First-principles data

Formula & Symmetry & Theory & Zr–N nearest-neighbor distance [Å] & Zr–Ir nearest-neighbor distance [Å] \\
\hline
Ir1 N1 Zr3 & Cmcm & DFT (r2SCAN) & 2.29 & 2.74 \\